Within r2SCAN, an In atom (bonded to 4 O; 3.63 Å from the defect) at an O vacancy holding one H (charge +1; as H on metal; the missing O was bonded to 3 In and 1 Ga; nearest metals In at 2.1 Å, In at 2.1 Å, Ga at 2.4 Å, In at 2.6 Å and In at 3.6 Å) in amorphous In-Ga oxide (In:Ga = 3:1) (remark: such values missed their lab check, which had only other elements; a learned potential made the glass) is found to have a quadrupole coupling C_Q of ¹¹⁵In of 229 MHz and a field-gradient asymmetry η of 0.57.
Within r2SCAN, an In atom (bonded to 6 O at 2.12 to 2.36 Å) in a-InZnO (In:Zn = 5:1) (sample 3, generated by quenching, no defect introduced) (remark: such values missed their lab check, which had only other elements; a learned potential made the glass; the sign means little, as η is near 1) is found to have a quadrupole coupling C_Q of ¹¹⁵In of 94 MHz and a field-gradient asymmetry η of 0.93.
Within HSE06 on r²SCAN geometries, an In atom (bonded to 6 O; 3.89 Å from the defect) at an O vacancy with one H 4.3 Å away (charge -1; as H on metal; the missing O was bonded to 2 In and 1 Ga; the metals nearest to the vacant site are In at 1.8 Å, In at 2.0 Å, In at 2.2 Å, In at 2.3 Å and In at 3.8 Å) in a-InGaO (In:Ga = 2:1) (remark: such values missed their lab check, which had only other elements; a learned potential made the glass; it may ionize in a larger cell; metals trap two of the electrons, and in HSE06 such forms are almost never as stable as charge +1) is found to have a quadrupole coupling C_Q of ¹¹⁵In of -187 MHz.
Within HSE06 on r²SCAN geometries, an In atom (bonded to 6 O at 2.10 to 2.31 Å) in amorphous 3:1:1 indium-gallium-zinc oxide (sample 8, generated by quenching, no defect introduced) (remark: such values missed their lab check, which had only other elements; a learned potential made the glass) is found to have a quadrupole coupling C_Q of ¹¹⁵In of -256 MHz.